DFT results

Within r2SCAN+U, PtTi2O6 (P42/mnm) is found to have a formation energy of -2.42 eV per atom.
Within PBEsol, Hf4Ta2TlB8Bi (Imm2) is found to have a formation energy of -0.77 eV per atom.
Cu2InAlTe4 (I-4) was studied in r2SCAN+rVV10, where its formation energy equals -0.36 eV per atom.
EuBi11O11(SO3)6F (P1) was studied in r²SCAN, where its formation energy equals -1.45 eV per atom.
Within r²SCAN, FeGaAlSe4 (I-4) is found to have a formation energy of -0.72 eV per atom.
ScAl3N4 (Pm-3m) was studied in HSE06, where its formation energy equals -1.37 eV per atom.
WSi (Pnma) was studied in r²SCAN, where its formation energy equals -0.12 eV per atom.
Within r²SCAN, NaScHfSe4 (P21/m) is found to have a formation energy of -1.72 eV per atom.
Sc3InO2 (Pmmn) was studied in r²SCAN, where its formation energy equals -2.30 eV per atom.
Within r²SCAN, NaTi3Ru3AlBi (I-4m2) is found to have a formation energy of -0.68 eV per atom.
ZnRuF7 (Imma) was studied in r²SCAN, where its formation energy equals -2.17 eV per atom.
Within r²SCAN, Ca12Be17O29 (F-43m) is found to have a formation energy of -3.06 eV per atom.
ThWCoSi2 (Cccm) was studied in r²SCAN, where its formation energy equals -0.48 eV per atom.
Within r²SCAN, UAl4C4 (I4/m) is found to have a formation energy of -0.25 eV per atom.
strontium monoxide (P6_3/mmc) was studied in r²SCAN, where its formation energy equals -2.94 eV per atom. Experimentally, SrO (Fm-3m) has a formation enthalpy of -590.4 kJ/mol, or -3.06 eV/atom (298 K).
Within r²SCAN, Hf3TiO8 (P-1) is found to have a formation energy of -3.65 eV per atom.